Computed values

| crystal | space group | case | functional | result |
|---|---|---|---|---|
| tetragonal TiPtCu2 | #123 | - | DFT (PBEsol) | ⟨ρλ⟩ (orientational average) 7.224 10⁻¹⁶ Ω m²; ρλ figure of merit for basal-plane transport 6.343 10⁻¹⁶ Ω m²; product of resistivity and electron mean free path along the c direction 10.00 10⁻¹⁶ Ω m²; ν_VRH 0.408 |
| tetragonal LaSc4 | #139 | ε_[001] = -1.2%, uniaxial | AM05 | theoretical E_gap 0.00 eV |
| BaMnAs | P4/nmm | - | rVV10 | magnetization M 0.62 μB per atom |
| orthorhombic Ca4SeTe3 | #65 | ε_[010] = -1.5%, uniaxial | r2SCAN meta-GGA | theoretical E_gap 1.91 eV |
| rhombohedral Sc2ZnO4 | #160 | - | r2SCAN+D3(BJ) | harmonic average of the effective mass of holes over crystal directions 1.121 mₑ |
| tetragonal CuHg2GaSe4 | #121 | - | HISS+SOC | theoretical direct band gap 0.894 eV; harmonic average of the effective mass of holes over crystal directions 0.171 mₑ |
| tetragonal ScRhIr2 | #123 | - | HSE06 hybrid DFT | bulk elastic modulus 250 GPa |
| tetragonal Y6AlSn | #123 | - | r2SCAN meta-GGA | ρab (phonon-limited, 300 K) 109.0 μΩ cm; c-axis resistivity due to electron-phonon scattering at 300 K 103.5 μΩ cm; electron-phonon coupling constant λ 1.293; conduction-electron mean free path at 300 K 1.569 nm |